[Fe(NH3)2(H2O)4]²⁺(aq), octahedral environment, total spin 2 by ωB97M-V/SMD//B3LYP-D4 with no outer waters -> HOMO energy -8.738 eV, energy of the lowest unoccupied molecular orbital (which may be diffuse) 0.398 eV, implicit solvation energy -849.3 kJ mol⁻¹, dipole moment μ about the centre of mass 3.23 D
pair of neutral Li and In atoms in vacuum, lowest state found, E(AB) − E(A) − E(B) by scalar-relativistic MP2 (remark: not checked against measurements) -> two-body interaction energy at 0.35 Å separation 862.9 eV, two-body interaction energy at 0.4 Å separation 609.3 eV, two-body interaction energy at 0.45 Å separation 443.8 eV, two-body interaction energy at 0.5 Å separation 332.9 eV, two-body interaction energy at 0.6 Å separation 200.3 eV, two-body interaction energy at 0.7 Å separation 125.6 eV
gaseous InOF, name: fluorooxoindium by ωB97X-D3(BJ) -> harmonic wave number ν̃ of vibration 1 of 4 in order of increasing energy 159 1/cm, harmonic wave number ν̃ of vibration 2 of 4 in order of increasing energy 159 1/cm, harmonic wave number ν̃ of vibration 3 of 4 in order of increasing energy 623 1/cm, harmonic wave number ν̃ of vibration 4 of 4 in order of increasing energy 830 1/cm
the gas-phase dissociation Ta(NtBu)(NEt2)3 → Ta(NEt2)3 + NtBu by B2GP-PLYP-D3(BJ)//ωB97X-D3(BJ) (remark: not checked against measurements) -> BDE at 0 K 6.53 eV
tetragonal Au1 Cu1 (space group No. 123), 1/6[11-2](111) slip by PBEsol on r2SCAN geometries (remark: not checked against measurements; the energy rises all the way to the end) -> unstable stacking energy, atoms relaxed only perpendicular to the fault plane 222 mJ/m²
a-InGaO (In:Ga = 1:2), Ga atom (bonded to 4 O; 3.37 Å from the defect) at an O vacancy (charge 0; the missing O was bonded to 2 In and 2 Ga; nearest metals Ga at 1.5 Å, In at 1.9 Å, In at 2.3 Å, Ga at 2.5 Å and Ga at 3.4 Å) by HSE06 on r2SCAN geometries (remark: such values missed their lab check; a learned potential made the glass) -> ⁷¹Ga NMR quadrupolar coupling parameter C_Q -16.3 MHz
polar orthorhombic ZrO2, C substituting for O, substitutional site 4a, first coordination shell 3 × Zr and 1 × O, average site-to-neighbour distance 2.23 Å by r2SCAN meta-GGA -> Bader charge of the C atom in charge state +4 1.09 e, Bader charge of the C atom in charge state +3 0.53 e, Bader charge of the C atom in charge state +2 -0.04 e, Bader charge of the C atom in charge state +1 -0.52 e, Bader charge of the C atom in charge state -1 -1.47 e, Bader charge of the C atom in charge state -2 -1.85 e
bare Ru(0001) surface, HfI4 adsorbed on a full inhibitor layer of butanethiol (bound by BuSH → C4H9S* + ½ H2; 5.7 per nm²), less one molecule per cell,, 1.57 nm² slab cell, gas phase at 10 Pa by transition-state theory on r2SCAN+rVV10 (remark: not checked against measurements; it binds more strongly between the inhibitors; rates may be too high at low temperature; with estimated vibrations) -> base-10 logarithm of the equilibrium fractional coverage of the intact adsorbate at 250 °C, without reactions -8.0